compound  symmetry  system  theory  remark  result
CuAl(010) surface  P21/m  d_slab = 8.0 Å  MS-PBEl  -  electron work function 4.50 eV
SiTeS  C2  -  rev-vdW-DF2  -  mean atomic volume 29.9 Å³ per atom
IrTiO4  Pmn21  neutral Ir-on-Ti antisite (Ir_Ti), 48 atoms per supercell  r2SCAN+SOC  -  DOS within ~0.4 eV of E_F 0.304 states/eV per atom
AuLaAsH(11-20) surface  P3m1  d_slab = 10.8 Å  DFT (r2SCAN)  -  CBM depth below vacuum 3.91 eV
Al3CoRu2  I4/mmm  substitutional Fe impurity at the Co site (Fe_Co), 12.5% Fe substitution  mBEEF  doubtful  DOS within ~0.4 eV of E_F 0.452 states/eV per atom; near-E_F spin polarization -4.93 %; net μ_spin per cell 3.619 Bohr magnetons; maximum spin magnetic moment on a single atom 2.710 Bohr magnetons
PtIr2Ge4  C2/m  -  DFT-PBEsol  -  formation enthalpy -0.33 eV per atom
BeP2  C2/c  substitutional Co impurity at the P site (Co_P) (site 1 of 5), 1 out of 48  hybrid DFT (HSE06)  doubtful: the step to a band edge, which was taken from another method's bands, may not hold here  calculated max. energy gap near E_F 1.442 eV; calculated HOMO-LUMO energy gap ΔE_HL 1.442 eV
Ga4Ba  I4/mmm  -  MGGAC  -  DOS within ~0.2 eV of E_F 0.222 states/eV per atom